Task: estimate the r2SCAN-D4//ωB97X-D3(BJ) result for the gas-phase ion-pair formation e⁻ + GaMe2(dmae) → GaMe(dmae)⁺ + CH3⁻ + e⁻ (dmae: 2-dimethylaminoethoxo) (remark: not checked against measurements).
Answer: minimum energy thermochemically required for the reaction at 0 K 8.35 eV

Q: What does ωB97M-V//ωB97X-D3(BJ) give for the gas-phase ion-pair formation e⁻ + AlMe(OMe)2 → Al(OMe)2⁺ + CH3⁻ + e⁻ (remark: not checked against measurements)?
A: The minimum energy thermochemically required for the reaction at 0 K is 10.38 eV.

Task: estimate the PBE0-D3(BJ)//ωB97X-D3(BJ) result for the gas-phase electron-impact dissociative ionization HCOCl + e⁻ → H⁺ + ClCO + 2e⁻ (remark: not checked against measurements).
Answer: minimum energy thermochemically required for the reaction at 0 K 17.41 eV

Task: estimate the CCSD(T)//ωB97X-D3(BJ) result for the gas-phase fragmentation of TiCl3(OSiH3) into separated SiH3O⁺ (isomerized) and TiCl3⁻ ions by inelastic electron scattering (remark: not checked against measurements; some of this molecule's thresholds have a large triples correction).
Answer: minimum energy thermochemically required for the reaction at 0 K 9.17 eV

Task: estimate the r2SCAN-D4//ωB97X-D3(BJ) result for dissociative electron capture by gaseous NiI(NH2) to give Ni(NH2) + I⁻ (remark: not checked against measurements).
Answer: minimum energy thermochemically required for the reaction at 0 K 0.23 eV

Q: What does CCSD(T)//ωB97X-D3(BJ) give for the gas-phase dissociative electron attachment e⁻ + AlCl2(NMe3) → AlCl2⁻ + NMe3 (remark: not checked against measurements)?
A: The minimum energy thermochemically required for the reaction at 0 K is -0.87 eV.

Task: estimate the CCSD(T)//ωB97X-D3(BJ) result for ion-pair production in the gas phase (e + MoHCl4 → MoCl4⁺ + H⁻ + e) (remark: not checked against measurements).
Answer: minimum energy thermochemically required for the reaction at 0 K 9.41 eV

Q: What does r2SCAN-D4//ωB97X-D3(BJ) give for the gas-phase dissociative electron attachment e⁻ + InCl2(Me-amd) → InCl2⁻ + Me-amd (Me-amd: N,N'-dimethylacetamidinato) (remark: not checked against measurements)?
A: The minimum energy thermochemically required for the reaction at 0 K is 0.06 eV.

Q: What does ωB97M-V//ωB97X-D3(BJ) give for the SF5⁻ + Cl dissociation channel of electron attachment to an isolated SF5Cl molecule (remark: not checked against measurements)?
A: The minimum energy thermochemically required for the reaction at 0 K is -1.61 eV.

Q: What does r2SCAN-D4//ωB97X-D3(BJ) give for the gas-phase dissociative electron attachment e⁻ + YCl2(NCO) → YCl(NCO)⁻ + Cl (remark: not checked against measurements)?
A: The minimum energy thermochemically required for the reaction at 0 K is 4.07 eV.

Q: What does CCSD(T)//ωB97X-D3(BJ) give for the gas-phase dissociative ionization e⁻ + RuMeCl → RuMe + Cl⁺ + 2 e⁻ (remark: not checked against measurements; a ground state's spin is unsure)?
A: The minimum energy thermochemically required for the reaction at 0 K is 16.65 eV.

Task: estimate the PBE0-D3(BJ)//ωB97X-D3(BJ) result for the gas-phase dissociative ionization e⁻ + SiF(NMe2) → SiF + NMe2⁺ + 2 e⁻ (remark: not checked against measurements; a ground state's spin is unsure; the ion is taken intact, though it has a lower isomer).
Answer: minimum energy thermochemically required for the reaction at 0 K 12.72 eV

Task: estimate the ωB97M-V//ωB97X-D3(BJ) result for the gas-phase dissociative electron attachment e⁻ + SnMeCl3 → SnMeCl2⁻ + Cl (remark: not checked against measurements).
Answer: minimum energy thermochemically required for the reaction at 0 K 0.66 eV

Task: estimate the B2GP-PLYP-D3(BJ)//ωB97X-D3(BJ) result for dissociative electron capture by gaseous HfBr2 to give HfBr + Br⁻ (remark: not checked against measurements; spin-contaminated).
Answer: minimum energy thermochemically required for the reaction at 0 K 1.41 eV

Q: What does CCSD(T)//ωB97X-D3(BJ) give for the gas-phase dissociative ionization e⁻ + Zn(allyl)Me → ZnMe⁺ + allyl + 2 e⁻ (remark: not checked against measurements)?
A: The minimum energy thermochemically required for the reaction at 0 K is 9.84 eV.

Q: What does ωB97M-V//ωB97X-D3(BJ) give for the gas-phase electron-impact dissociative ionization RhI4 + e⁻ → I⁺ + RhI3 + 2e⁻ (remark: not checked against measurements; includes a large, rough spin-orbit shift; a ground state's spin is unsure)?
A: The minimum energy thermochemically required for the reaction at 0 K is 11.40 eV.

Q: What does CCSD(T)//ωB97X-D3(BJ) give for the gas-phase dissociative electron attachment e⁻ + GaH(OtBu) → GaH + OtBu⁻ (remark: not checked against measurements)?
A: The minimum energy thermochemically required for the reaction at 0 K is 0.59 eV.

Task: estimate the r2SCAN-D4//ωB97X-D3(BJ) result for the process TaCl4(NSi2H6)(g) + e⁻ → TaCl4(g) + NSi2H6⁺(g, rearranged) + 2e⁻ (remark: not checked against measurements).
Answer: minimum energy thermochemically required for the reaction at 0 K 9.79 eV

Q: What does B2GP-PLYP-D3(BJ)//ωB97X-D3(BJ) give for the gas-phase ion-pair formation e⁻ + Hnacnac → nacnac⁺ (rearranged) + H⁻ + e⁻ (parent molecule: N,N'-dimethyl-2,4-pentanediimine (enamine), nacnac: the neutral radical of the N,N'-dimethyl-2,4-pentanediiminato ligand) (remark: not checked against measurements)?
A: The minimum energy thermochemically required for the reaction at 0 K is 7.71 eV.

Task: estimate the PBE0-D3(BJ)//ωB97X-D3(BJ) result for the gas-phase dissociative ionization e⁻ + BCl(OiPr) → B(OiPr) + Cl⁺ + 2 e⁻ (remark: not checked against measurements).
Answer: minimum energy thermochemically required for the reaction at 0 K 16.39 eV

Task: estimate the r2SCAN-D4//ωB97X-D3(BJ) result for the gas-phase dissociative electron attachment e⁻ + BHCl → BCl + H⁻ (remark: not checked against measurements).
Answer: minimum energy thermochemically required for the reaction at 0 K 2.33 eV

Q: What does PBE0-D3(BJ)//ωB97X-D3(BJ) give for the gas-phase dissociative electron attachment e⁻ + GaMe2(nPr) → GaMe(nPr) + CH3⁻ (remark: not checked against measurements)?
A: The minimum energy thermochemically required for the reaction at 0 K is 3.20 eV.

Task: estimate the r2SCAN-D4//ωB97X-D3(BJ) result for the gas-phase dissociative ionization e⁻ + HfOBr2 → HfOBr + Br⁺ + 2 e⁻ (remark: not checked against measurements).
Answer: minimum energy thermochemically required for the reaction at 0 K 16.17 eV

Task: estimate the r2SCAN-D4//ωB97X-D3(BJ) result for the gas-phase dissociative ionization e⁻ + AlMe3(NH3) → AlMe2(NH3) + CH3⁺ + 2 e⁻ (remark: not checked against measurements).
Answer: minimum energy thermochemically required for the reaction at 0 K 13.53 eV